Simulation summary

Within rev-vdW-DF2, solid Zn2(C10H14NO)2(Et)2 (C10H14NO has SMILES Cc1cccc(CC(C)(C)[O-])n1) (molecular crystal, space group P1, 1 formula unit per primitive cell) is found to have a d_avg(Zn–N) of 2.150 angstrom, a d_avg(Zn–O) of 2.047 angstrom, a d_avg(Zn–C) of 1.986 angstrom, a shortest intermolecular hydrogen–hydrogen contact distance of 2.20 angstrom, a minimum intermolecular C–H distance of 2.80 angstrom and a shortest intermolecular carbon–carbon contact distance of 3.37 angstrom.